{"formula": "V2Pt9Au", "sg": "P4/mmm", "case": "Ni substituting for Pt (site 4 of 4), 1 in 18", "xc": "r2SCAN+rVV10", "remark": "doubtful: the run may have ended in a false, metastable or unconverged electronic or spin state", "density of states within about 0.4 eV of the Fermi level [states/eV per atom]": 0.886, "spin polarisation near the Fermi level [%]": 23.14, "net spin moment of the cell [μB]": 4.98}
{"formula": "MgHfRhGa", "sg": "F-43m", "xc": "r2SCAN+SOC", "density of states within about 0.4 eV of the Fermi level [states/eV per atom]": 0.423}
{"formula": "C49-TiSi2", "case": "Cd_Si (12-fold site), 1 in 20", "xc": "DFT-PBEsol", "density of states within about 0.4 eV of the Fermi level [states/eV per atom]": 0.299}
{"formula": "ZrTi2Al5", "sg": "C2/m", "case": "V_Zr^{0}, 32-atom cell", "xc": "DFT-r2SCAN", "density of states within about 0.4 eV of the Fermi level [states/eV per atom]": 0.513}